- Ni₆SiSb (No. 123): TM density of states within about 0.2 eV of the Fermi level 0.533 states/eV per atom
- SiGe₄C₃ (No. 121): HSEsol theoretical band gap 1.0 eV
- Ni₃Sb₂ (No. 72): GGA-PBEsol theoretical band gap 0.0 eV
- Mg₂ZnS₂Te (No. 36): r²SCAN energy of formation -1.2 eV per atom